Calculated properties

Calculations on orthorhombic Y$_{5}$Ga$_{2}$Bi$_{2}$ (Cmce, No. 64) with r²SCAN+rVV10 yield a distance between nearest gallium atoms of 2.81 angstrom, a closest Y–Ga contact distance of 3.04 angstrom and a closest Y–Bi contact distance of 3.20 angstrom.

With r²SCAN, we obtain for hexagonal Mg$_{3}$Zn$_{4}$ (P6$_{3}$/m, No. 176) a principal EFG component V$_{zz}$ at the Mg site of 0.53 ×10²¹ V/m², an electric field gradient asymmetry η at the magnesium nucleus of 0.62, an absolute value of the nuclear quadrupole coupling constant of magnesium of 2.57 MHz and a highest nuclear quadrupole resonance frequency of magnesium of 0.725 MHz.

With r²SCAN+rVV10, we obtain for CeAgH2Br8 (P-1) a mean Bader charge on silver atoms of 0.65 e, a mean Bader charge on cerium atoms of 2.04 e, a mean Bader charge on hydrogen atoms of 0.20 e and a mean Bader charge on bromine atoms of -0.39 e.

Calculations on MgZn2-type NdRe$_{2}$ with r²SCAN yield a real part of the dielectric function at 633 nm of -4.8 and an imaginary dielectric function ε$_{2}$(633 nm) of 29.